{"compound": "gaseous Ti(C13H21)(C7H7) (C13H21 has SMILES CC(C)(C)c1cc[c-](C(C)(C)C)c1, C7H7 has SMILES C1=CC=C[CH-]C=C1)", "system": "from the solid, SG P21/c, 4 formula units in the primitive cell, packing transferred from the Zr analogue (hypothetical)", "method": "r2SCAN on geometries relaxed in each spin", "relative energy of the S = 1 state with respect to the S = 0 state [kJ/mol]": 99}
{"compound": "gaseous Os(C8H10O)(acac)2 (C8H10O has SMILES C1=CC2CC=CC(C1)O2)", "system": "from the solid, SG P-1, 2 formula units in the primitive cell, packing transferred from the Ru analogue (hypothetical)", "method": "r2SCAN on an unrelaxed geometry taken from a crystal", "relative energy of the S = 1 state with respect to the S = 0 state [kJ/mol]": 229}
{"compound": "gaseous Ti(C3H9SSi)2(C5H5)2 (C3H9SSi has SMILES C[Si](C)(C)[S-])", "system": "from the crystal with space group P21/c, 8 formula units per primitive cell", "method": "r2SCAN on an unrelaxed geometry taken from a crystal", "relative energy of the S = 1 state with respect to the S = 0 state [kJ/mol]": 180}